{"formula": "Bi2(SO4)3", "sg": "C2/c", "xc": "DFT (r2SCAN)", "electrons per atom (filled shells, O 2p)": 4.9, "band centre from the valence band top (filled shells, O 2p) [eV]": -2.89}
{"formula": "Pd2RhSe2", "sg": "Ibam", "xc": "DFT (r2SCAN)", "plasma frequency [eV]": 3.32, "rms Fermi velocity [×10⁵ m/s]": 4.40, "resistivity times mean free path [×10⁻¹⁶ Ω m²]": 20.9, "lowest plasma frequency [eV]": 3.22, "highest plasma frequency [eV]": 3.42, "resistivity times mean free path along best axis [×10⁻¹⁶ Ω m²]": 19.1}
{"formula": "NbGaAl2", "sg": "I-4m2", "xc": "DFT (r2SCAN)", "permittivity at 633 nm (ε1)": 17, "permittivity at 633 nm (ε2)": 26}
{"formula": "CoPt5Cu4", "sg": "P4/mmm", "xc": "DFT (r2SCAN)", "colour CIELAB (L*)": 84, "colour CIELAB (a*)": 1, "colour CIELAB (b*)": 7, "colour CIELAB (C*)": 7}